First-principles data

According to PET-MAD-S 1.6 (machine-learned potential), GaGeP (space group No. 156) has a shear modulus (Hill average) of 44.95 GPa, a Young's modulus (Hill average) of 111.7 GPa, an elastic constant C11 of 139.5 GPa, an elastic constant C12 of 43.61 GPa, an elastic constant C13 of 33.27 GPa and an elastic constant C33 of 152.3 GPa.
According to SevenNet-0 (machine-learned potential), ordered Mg0.25Cd0.25Zn0.5O (space group No. 111) has a shear modulus (Hill average) of 33.86 GPa, a Young's modulus (Hill average) of 92.57 GPa, an elastic constant C11 of 139.7 GPa, an elastic constant C12 of 105.5 GPa, an elastic constant C13 of 104.6 GPa and an elastic constant C33 of 135.3 GPa.
At the PET-OMat-S (machine-learned potential) level, Ru4CuAl5 (space group P4/mmm) shows a shear modulus (Hill average) of 93.00 GPa, a Young's modulus (Hill average) of 236.6 GPa, an elastic constant C11 of 267.1 GPa, an elastic constant C12 of 132.6 GPa, an elastic constant C13 of 119.5 GPa and an elastic constant C33 of 278.3 GPa.
At the PBEsol level, ordered Mg0.25Zn0.75Te0.25Se0.75 (space group No. 6) shows a shear modulus (Hill average) of 22.56 GPa, a Young's modulus (Hill average) of 59.59 GPa, a Poisson's ratio (Hill average) of 0.321, a longitudinal speed of sound in a polycrystal of 4.170 km/s and a transverse speed of sound in a polycrystal of 2.141 km/s.
At the MACE-MPA-0 (machine-learned potential) level, ordered Ba0.25Ca0.75PAs (space group No. 8) shows a shear modulus (Hill average) of 19.71 GPa, a Young's modulus (Hill average) of 51.58 GPa, a highest zone-centre vibration of the computed cell of 317.5 cm⁻¹, an energy of mixing from BaPAs and CaPAs in the P21/m structure of 28.27 meV/atom, a Poisson's ratio (Hill average) of 0.309 and a longitudinal speed of sound in a polycrystal of 4.232 km/s.
According to LDA, half-Heusler NbIrGe has a shear modulus (Hill average) of 82.79 GPa, a Young's modulus (Hill average) of 220.4 GPa, an elastic constant C11 of 299.7 GPa, an elastic constant C12 of 176.4 GPa and an elastic constant C44 of 100.8 GPa.
At the PET-OMat-S (machine-learned potential) level, Ti2Zr2BiSb (space group No. 63) shows a shear modulus (Hill average) of 25.51 GPa, a Young's modulus (Hill average) of 69.88 GPa, a highest zone-centre vibration of the computed cell of 234.6 cm⁻¹, a Poisson's ratio (Hill average) of 0.370, a longitudinal speed of sound in a polycrystal of 4.012 km/s and a transverse speed of sound in a polycrystal of 1.825 km/s.
According to PET-OMat-S (machine-learned potential), HfCdGa2 (space group P4/mmm) has a shear modulus (Hill average) of 39.95 GPa, a Young's modulus (Hill average) of 104.6 GPa, an elastic constant C11 of 135.6 GPa, an elastic constant C12 of 74.88 GPa, an elastic constant C13 of 60.85 GPa and an elastic constant C33 of 160.0 GPa.